Computed values

rhombohedral HgMg₂S₂Se (space group R3m)
functional: rev-vdW-DF2+U
theoretical band gap: 0.7 eV

rhombohedral ordered PbS₀.₂₅Te₀.₇₅ (space group R3̄m)
functional: HISS+SOC
remark: doubtful: the k-points may have missed a band edge, or a crossing of bands
theoretical band gap: 0.3 eV

orthorhombic Ga₃AsN₂ (space group Cmc2₁)
functional: DSH
theoretical band gap: 2.5 eV

monoclinic ZrTa₂MoSi₂ (space group Cm)
functional: mBEEF
theoretical band gap: 0.0 eV

orthorhombic Sr₂Cu₂In (space group Immm)
functional: HSE12s
theoretical band gap: 0.0 eV

orthorhombic ZnTiO₃ (space group Cmc2₁)
functional: vdW-DF2
theoretical band gap: 2.4 eV
lab value: ZnTiO3 (R-3): band gap = 3.1 eV

tetragonal CsRb₂TaSe₄ (space group I4̄2m)
functional: evGW@r2SCAN
theoretical band gap: 4.4 eV

CaFe2Al3 (space group P4/mmm)
functional: PBEsol+DMFT
theoretical band gap: 0.0 eV

monoclinic Sn₃Se₄TeS (space group Cm)
functional: N12-SX
theoretical band gap: 1.1 eV

Ba2GeSe4 (space group Ama2), -1.6% biaxial strain in the (001) plane
functional: HSE
theoretical band gap: 2.7 eV

monoclinic ordered Sn₀.₂₅Ge₀.₇₅S₂ (space group C2)
functional: HSE
theoretical band gap: 3.3 eV

trigonal NaGaSe₂ (space group P3̄m1)
functional: HSE
theoretical band gap: 1.7 eV

cubic Ba₂SiGeO₆ (space group Fm3̄m)
functional: DD-r2SCANH
theoretical band gap: 2.6 eV

tetragonal IrIn₆ (space group P4/mmm), (110) biaxial strain, ε_∥ = +3%, ε_⊥ = 0
functional: HSE
theoretical band gap: 0.0 eV

CdSiN2 (space group I-42d), at 10 GPa
functional: HSE
theoretical band gap: 3.3 eV

tetragonal SbTeO (space group I4/mmm)
functional: HSE
theoretical band gap: 0.0 eV